{"formula": "Fe₂Na₄O₅", "sg": "P2₁/c, No. 14", "case": "(102̄)-oriented surface, O termination above Na", "xc": "r2SCAN+U", "theoretical E_g(surface) [eV]": 1.91}